Calculations on NaCoRuCl6 (C2) with r2SCAN+U yield an E_form of -1.1 eV atom⁻¹.
Calculations on Li2 O7 S2 (Pnma, No. 62) with r2SCAN yield a stiffness coefficient c11 of 99.4 GPa, a stiffness coefficient c12 of 13.4 GPa, a stiffness coefficient c13 of 28.6 GPa, a stiffness coefficient c22 of 78.2 GPa, a stiffness coefficient c23 of 23.9 GPa and a stiffness coefficient c33 of 50.5 GPa.